According to HSE06 hybrid DFT, O at an interstitial site complexed with a vacancy on the Si sublattice (O_i–V_Si) in 4H-silicon carbide (4H polytype, charge -1, spin 1/2, on the hexagonal site of Si, about Cs symmetry, nucleus: C with 3 Si at 1.79 Å, 3.45 Å from the atom with the most spin) has an isotropic ¹³C hyperfine coupling a of 34.4 MHz, an axial ¹³C hyperfine coupling b (A∥ = a + 2b) of 6.42 MHz, a net spin on the atom (in its Voronoi cell) of 0.069 electrons, a net s spin on the atom (in its PAW sphere) of 0.006 electrons and a net p spin on the atom (in its PAW sphere) of 0.036 electrons.
According to DD-PBE0 on HSE06 geometries, Cl on C's site in C (Fd-3m) (charge +1, spin 1, about C2v symmetry, nucleus: C with 4 C at 1.52 to 1.54 Å, 3.65 Å from the atom with the most spin, mean of 4 alike) has an isotropic ¹³C hyperfine coupling a of 7.46 MHz, an axial ¹³C hyperfine coupling b (A∥ = a + 2b) of 0.76 MHz and a net spin on the atom (in its Voronoi cell) of 0.012 electrons.